With r2SCAN+rVV10, we obtain for the band of the antisymmetric Si-O stretch of O bonded to Ru and two Si (one mode per cell) at the reacting site after the step O-Ru(C5H5)* + H2O → O-Ru(OH)* + CpH (earlier: RuCp2 binds at O-H and loses Cp as CpH) on α-cristobalite SiO₂(101) with a single-silanol density of 4.9 nm⁻² (1.6 nm² cell) (remark: such values missed their lab check in r2SCAN+rVV10; the product may have lower forms) a harmonic vibrational wavenumber ν̃ of 1025 cm^-1 and a harmonic band position after H → D exchange of 1025 cm^-1.